Simulation summary

formula & system & method & remark & result \\
\hline
(La, Al) co-substituted perovskite SrTiO$_3$ (1 La on Sr sites and 1 Al on Ti sites per 4 formula units) & lowest arrangement found, (111) film at -2% biaxial strain, space group P1 & r2SCAN+rVV10 & not checked against measurements; for one orientation of the dopants & ECN of La 10.8; maximum La displacement from the ideal position 0.09 Å; average Ti bond length 1.933 Å; length of the shortest bond to any titanium atom 1.908 Å; ECN of Ti 6; maximum Ti displacement from the ideal position 0.03 Å \\
(110) SrTiO$_3$/LaScO$_3$ perovskite SL & 1 and 1 cation planes in turn, stress-free, space group P21 & r2SCAN+rVV10 & not checked against measurements & ECN of La 8; maximum La displacement from the ideal position 0.13 Å; average Sc bond length 2.076 Å; length of the shortest bond to any scandium atom 2.036 Å; ECN of Sc 6; maximum Sc displacement from the ideal position 0.02 Å \\
tetragonal P42/nmc phase of ZrO$_2$ with La (3.12% of cation sites) and Y (3.12% of cation sites), charge-balanced by vacancies on 1.56% of the O sublattice & stress-free, one quasi-random Zr30LaYO63 cell & r2SCAN+rVV10 & - & effective coordination number (ECN) of La 7.5; average bond length of La 2.438 Å; effective coordination number (ECN) of Zr 6.6; average bond length of Zr 2.153 Å; effective coordination number (ECN) of Y 7.7; average bond length of Y 2.324 Å \\
polar orthorhombic (Pca21) Hf$_{0.5}$Zr$_{0.5}$O$_2$ with La on 6.25% of the cation sites and compensating vacancies on 1.56% of the O sites & (001) film at +1% biaxial strain, one quasi-random Hf15Zr15La2O63 cell & r2SCAN+rVV10 & - & effective coordination number (ECN) of La 6.6; average bond length of La 2.401 Å; effective coordination number (ECN) of Hf 6.6; average bond length of Hf 2.139 Å; effective coordination number (ECN) of Zr 6.5; average bond length of Zr 2.147 Å \\
monoclinic (P21/c) Hf0.75Zr0.25O2 with La on 6.25% of the cation sites and compensating vacancies on 1.56% of the O sites & stress-free, one quasi-random Hf23Zr7La2O63 cell & r2SCAN+rVV10 & - & effective coordination number (ECN) of La 6.1; average bond length of La 2.359 Å; effective coordination number (ECN) of Hf 6.7; average bond length of Hf 2.129 Å; effective coordination number (ECN) of Zr 6.5; average bond length of Zr 2.137 Å \\
tetragonal (P42/nmc) Hf0.5Zr0.5O2 with La on 3.12% of the cation sites, Al on 3.12% of the cation sites and compensating vacancies on 1.56% of the O sites & stress-free, one quasi-random Hf15Zr15LaAlO63 cell & r2SCAN+rVV10 & the tetragonal cell is distorted, and is tetragonal only on average & effective coordination number (ECN) of La 8.9; average bond length of La 2.516 Å; effective coordination number (ECN) of Hf 6.8; average bond length of Hf 2.143 Å; effective coordination number (ECN) of Zr 6.6; average bond length of Zr 2.139 Å \\
nonpolar orthorhombic Pbcn polymorph of Hf$_{0.5}$Zr$_{0.5}$O$_2$ at cation fractions of 3.12% La and 3.12% Ta & stress-free, one quasi-random Hf15Zr15LaTaO64 cell & r2SCAN+rVV10 & - & effective coordination number (ECN) of La 6.3; average bond length of La 2.376 Å; effective coordination number (ECN) of Hf 5.8; average bond length of Hf 2.081 Å; effective coordination number (ECN) of Zr 5.8; average bond length of Zr 2.097 Å \\
polar orthorhombic Hf$_{0.5}$Zr$_{0.5}$O$_2$ (space group Pca2_1) with 6.25% of the cations replaced by La and 6.25% by Ta & (001) film at -2% biaxial strain, one quasi-random Hf14Zr14La2Ta2O64 cell & r2SCAN+rVV10 & - & effective coordination number (ECN) of La 6.8; average bond length of La 2.351 Å; effective coordination number (ECN) of Hf 6.7; average bond length of Hf 2.120 Å; effective coordination number (ECN) of Zr 6.7; average bond length of Zr 2.132 Å \\